Q: What does PBEsol give for BaSnTi2O6 (barium tin titanium oxide) (Pmm2)?
A: The ρ is 5.723 g cm⁻³, the mean distance to the closest neighbouring atom is 2.005 angstrom, the a-axis lattice constant is 3.903 angstrom, the cell parameter along the b axis is 7.768 angstrom, the c is 4.285 angstrom and the mean Sn-site bond distance (CN = 8) is 2.606 angstrom.

Task: estimate the PBEsol result for tungsten trisulfide (WS3) (Imma) ((010) plane strained biaxially by -1%).
Answer: computed band gap E_g 0.00 eV

Task: estimate the PBE+D3(BJ) result for Zn2NCl (P3m1) ((0001) plane strained biaxially by +1%).
Answer: a-axis lattice constant 3.478 angstrom, c 6.430 angstrom, ρ 4.442 g cm⁻³, mean distance to the closest neighbouring atom 2.061 angstrom, minimum first-shell distance around N 1.885 angstrom and distance from nitrogen to the furthest atom in its first coordination sphere 2.024 angstrom

Q: What does PBE give for NbMoS2Se2 (P3m1)?
A: The average DOS within approximately ±0.2 eV of the Fermi level is 0.464 states/eV per atom.